Calculated properties

* S at the grain boundary of a Σ7 (321)[-111] symmetric tilt bicrystal of bcc Mo, interstitial, 2.69 solute atoms per nm²: LAK + Landauer transport (remark: the same calculation in r2SCAN missed its lab check on pure metals' clean boundaries; may not be converged) specific resistance added to the clean boundary's 0.29 fΩ m², specific resistance 1.09 fΩ m², mean electron reflection probability 55.5 %, Landauer conductance per area 0.5087 ×10¹⁵ S/m²
* S segregated at the fcc Cu Σ5 (310)[001] symmetric tilt GB, substituting for Cu, 4.95 solute atoms per nm²: LAK + Landauer transport (remark: the same calculation in r2SCAN missed its lab check on pure metals' clean boundaries; the solute changed the boundary's structure) specific resistance added to the clean boundary's 0.546 fΩ m², specific resistance 0.704 fΩ m², mean electron reflection probability 44.5 %, Landauer conductance per area 0.6329 ×10¹⁵ S/m²